NbAl$_5$ (10-10) (P6$_3$22), 8.7 Å film
functional: r²SCAN
D(E) averaged from about 0.2 eV below to about 0.2 eV above E$_F$: 0.465 states/eV per atom

Pt$_2$GeSi (010) (Pmc2$_1$), 18.3 Å film
functional: AM05
D(E) averaged from about 0.2 eV below to about 0.2 eV above E$_F$: 0.390 states/eV per atom

ZrTiSi$_2$ (100) (Pmn2$_1$), 5.6 Å film
functional: GGA-PBE
D(E) averaged from about 0.2 eV below to about 0.2 eV above E$_F$: 0.544 states/eV per atom

PdTaNbS$_6$ (Cm), ultrathin sheet, 2 layers
functional: GGA-PBE
D(E) averaged from about 0.2 eV below to about 0.2 eV above E$_F$: 0.155 states/eV per atom